bare W(110), reaction Ta(NtBu)(NMe2)3 → Ta(NtBu)(NMe2)2* + NMe2* (Ta(NtBu)(NMe2)3 = (tert-butylimido)tris(dimethylamido)tantalum) at a full inhibitor layer of aniline (bound by aniline → C6H6N* + ½ H2; 2.0 per nm²), 1.48 nm² cell
functional: r2SCAN+rVV10
net Bader charge of the reacting W atom at the TS: 0.06 e
net Bader charge of the reacting Ta atom at the TS: 2.43 e
net Bader charge of the reacting N atom at the TS: -1.17 e